We ran r2SCAN on IrGe2 (Pnnm) and found that its lattice constant a is 5.865 Å, its lattice constant b is 6.041 Å, its lattice constant c is 2.902 Å, its density is 10.90 g/cm³, its mean distance to the nearest neighbour is 2.493 Å and its mean distance from Ge to its 6 nearest neighbours is 2.642 Å.
When monoclinic Rb2OsO2F4 (C2/m) (+0.75% shear strain between [010] and [100]) is calculated with r2SCAN (remark: without LO-TO splitting), the highest zone-center phonon frequency is 955 cm⁻¹.
We ran PET-OMat-S (machine-learned potential) on TaRhNi (P63/mmc) and found that its lowest optical phonon at the zone centre (negative if imaginary) is 72.94 cm⁻¹.
When tetragonal Mo5IrAl2 (P-4m2) is calculated with r2SCAN, the volume is 15.0 Å³ per atom.